Calculated properties

[r2SCAN+SOC] orthorhombic sodium gallium molybdenum fluoride Na2GaMoF8 [Cmmm, no. 65]: μ₀M_spin = 0.22 T
[r2SCAN+SOC] cubic intermetallic TiCo4In [F-43m, no. 216]: μ₀M_spin = 0.91 T
[r2SCAN+SOC] tetragonal intermetallic Fe2Rh [I4/mmm, no. 139]: μ₀M_spin = 2.13 T
[r2SCAN+SOC] CaEu(OH)2Cl2 [P3m1]: μ₀M_spin = 0.60 T